Calculated properties

r²SCAN with HSE06 band edges predicts that interstitial H in SrGa2As2O7 (R32) (in the growth that favours it most) (remark: The perfect crystal gains by a distortion that a defect or a carrier set off in another calculation, so it is probably unstable at 0 K, and these numbers are for the undistorted form) has a formation energy ΔEf with the Fermi level at the center of the bandgap of 1.17 eV.
DFT-r2SCAN gives a self-localized electron in Ba3Bi2(PO4)4 (#15) a stabilisation energy of the self-trapped state of 1.32 eV, a level position below the CBM of 2.93 eV, an energy cost of the lattice distortion of 1.61 eV and a hopping activation energy Ea of 0.13 eV.